| crystal | system | functional | remark | result |
|---|---|---|---|---|
| C_i at the C54-TiSi2(001)/TiN(111) CSL interface (N-terminated TiN) | area per solute 1.38 nm², commensurate at 7:19 surface cells, twist angle of 4.2°, in-plane strains of -3.1% and -3.6% in TiN, lattice axes labelled a < b < c | GGA-PBEsol | the same calculation in r2SCAN missed its lab check; an idealized interface, with no sites tried inside the TiN; may depend strongly on the coverage; the conductor would break within itself first; the fracture surfaces are metastable | ΔW_sep per solute atom (Rice-Wang), solute on the TiN fracture surface, negative for embrittlement -1.41 eV |
| Pt at the Σ5 (210)[001] symmetric tilt grain boundary in fcc Rh | one solute atom per 0.81 nm² | GGA-PBEsol | only its sign in r2SCAN was checked against measurements | Rice-Wang change in cleavage work per impurity atom (negative when embrittling), impurity at its minimum-energy site on either cleaved surface -0.12 eV |